r²SCAN on r²SCAN+rVV10 geometries run on pristine W(110), surface W atom (bonded to 10 W, and to C of the adsorbate; 0.1 Å above the adsorbate-free surface's top heavy atom; one of 2 alike) beside intact adsorbed hexafluorobutadiene, θ = 0.88 nm⁻² (remark: at best metastable, as a reacted form is lower) finished: atoms-in-molecules (AIM) charge on W in the ground state = 0.30 e, Bader charge on W in the core-hole state, including the charge of the hole = -0.31 e, max–min spread in initial-state W 4f7/2 chemical shifts among like atoms = 0.06 eV